Calculated properties

| Crystal | Symmetry | System | Theory | Remark | Result | lab value |
|---|---|---|---|---|---|---|
| SrTiO3 | P21/m | +3% uniaxial strain along [001] | HSE06+BSE | - | lowest direct exciton binding energy 1.801 eV; E_X (lowest bright state) 4.310 eV; n(589 nm) with excitonic effects 1.944 | unstrained SrTiO3 (Pm-3m): refractive index = 2.49 |
| β-Y2Si2O7 | C2/m | -1% biaxial strain in the (001) plane | HISS | - | calculated lowest direct band-gap energy E_dir 7.600 eV | - |
| AuAs3O8 | No. 12 | - | r2SCAN | - | lowest zone-center optical phonon frequency (negative if imaginary) -68.92 cm⁻¹ | - |
| BiAlO3 | No. 148 | in the BiGaO3 lattice | LDA | doubtful: it relaxed to a cell whose proportions differ from the given one's by over 8% | calculated VBM–CBM gap 2.53 eV | - |
| Al3PAs2 | P3m1 | +2% uniaxial strain along [1-100] | r2SCAN-L | - | calculated lowest direct band-gap energy E_dir 2.312 eV | - |
| ordered Na0.5Li1.5SrS2 | No. 8 | - | LDA | - | volume 20.6 A^3/atom | - |
| In2BAl2N5 | No. 160 | - | PBEsol | - | lowest zone-center optical phonon frequency (negative if imaginary) -61.71 cm⁻¹ | - |
| Ni2GeO4 | Fd-3m | -2% biaxial strain in the (001) plane | rigid-ion Morse (force field) | - | lowest zone-center optical phonon frequency (negative if imaginary) 153.4 cm⁻¹ | - |
| AgCuAl6 | No. 123 | - | r2SCAN | - | unit cell dimension a 5.604 angstrom; cell parameter along the c axis 3.964 angstrom; D_calc 4.445 g/cc; mean nearest-neighbour (NN) spacing 2.753 angstrom | - |
| ordered Cs0.5Rb0.5K2TeH | No. 139 | -4.5% [110] uniaxial strain | r2SCAN | - | volume 32.6 A^3/atom | - |
| AgTaWMo | No. 47 | - | PBEsol | - | lowest zone-center optical phonon frequency (negative if imaginary) 89.13 cm⁻¹; total EPC strength λ 0.725; mean free path of electrons at 300 K 3.827 nm | - |
| ordered Fr3TeSe0.5S0.5 | No. 143 | - | r2SCAN | doubtful | effective mass of electrons 0.68 m_0 | - |
| CdTlF6 | No. 148 | - | LDA | - | electronic density of states near the Fermi level (within about 0.2 eV) 0.492 states/eV per atom | - |
| SnPt2Se6 | No. 12 | - | rVV10 | - | volume 24.4 A^3/atom | - |
| ordered Mg0.5Zn0.5O | No. 31 | biaxially strained by +1.6% in the (001) plane | r2SCAN | - | unit cell dimension a 3.313 angstrom; b lattice parameter 5.568 angstrom; cell parameter along the c axis 5.383 angstrom; D_calc 4.070 g/cc; mean nearest-neighbour (NN) spacing 1.954 angstrom; d_min(Mg–first shell) 1.953 angstrom | - |
| CoBi | No. 194 | in the CoSb lattice | PBEsol | - | mean nearest-neighbour (NN) spacing 2.551 angstrom; ⟨d_NN⟩ (Bi site, 6-fold coordination) 2.551 angstrom | - |
| SrMg2PtIn | No. 107 | - | HSE06 | - | electronic density of states near the Fermi level (within about 0.2 eV) 0.469 states/eV per atom | - |
| Ca2LaTaO6 | No. 148 | - | SevenNet-0 (machine-learned potential) | - | elastic stiffness c44 47.64 GPa; VRH Poisson's ratio 0.302; longitudinal wave speed c_L in a polycrystal 5.791 km/s; isotropic aggregate V_S 3.084 km/s; Debye temperature from elastic constants 418.4 K | - |
| Ca2SiO4 (dicalcium silicate) | No. 11 | - | PBEsol | without LO-TO splitting | highest Γ-point phonon frequency 949 cm⁻¹ | - |
| ordered KLiCdSe1.5S0.5 | No. 5 | - | PET-MAD-S 1.6 (machine-learned potential) | - | lowest zone-center optical phonon frequency (negative if imaginary) 48.08 cm⁻¹ | - |
| Si2CGe | No. 160 | - | PET-OMAD-S (machine-learned potential) | without LO-TO splitting | highest Γ-point phonon frequency 755 cm⁻¹ | - |
| ordered GaAs0.5P0.25Sb0.25 | No. 82 | - | PET-OMAD-S+D3(BJ) (machine-learned potential) | without LO-TO splitting | highest Γ-point phonon frequency 349 cm⁻¹ | - |
| Ga3InNAs3 | No. 38 | - | PET-MAD-S 1.6 (machine-learned potential) | - | formation energy from the elements -0.13 eV atom⁻¹ | - |
| YTiPt | No. 129 | - | rSCAN | - | calculated VBM–CBM gap 0.00 eV | - |
| ZrAgGa2 | No. 123 | under 4.5 GPa | PBEsol | - | volume 16.5 A^3/atom | - |
| MgSc2HfN4 | No. 10 | ε = +3% along [100], all other strain components zero | r2SCAN+SOC | doubtful: the gap is so narrow that the bands may be crossed or inverted | calculated VBM–CBM gap 0.12 eV | - |
| AlPS4 (aluminum thiophosphate) | No. 82 | biaxially strained by +1.5% in the (001) plane | PBEsol | doubtful: two programs disagree under PBEsol | directionally averaged lattice thermal conductivity κ_L at 300 K 5.679 W m-1 K-1; κ_ph(300 K) perpendicular to the c axis 5.411 W m-1 K-1; κ_L,c(300 K) 6.214 W m-1 K-1; κ_l,avg (300 K, no isotope scattering) 5.717 W m-1 K-1 | - |
| MgHgS2 | P3m1 | - | PBEsol | - | calculated lowest direct band-gap energy E_dir 0.738 eV | - |
| Ag3As11 | No. 8 | +2% biaxial (001) strain at constant perpendicular cell length | DSH | - | calculated lowest direct band-gap energy E_dir 1.330 eV | - |
| Sc4AgAl3 | I4/mmm | - | r2SCAN | - | unit cell dimension a 4.786 angstrom; cell parameter along the c axis 13.70 angstrom; D_calc 3.901 g/cc; mean nearest-neighbour (NN) spacing 2.938 angstrom | - |
| Mg3Be3Se4Te2 | P3m1 | - | HSE06 | - | volume 23.5 A^3/atom | - |
| Ti4Mo | I4/m | - | r2SCAN | - | formation energy from the elements -0.04 eV atom⁻¹ | - |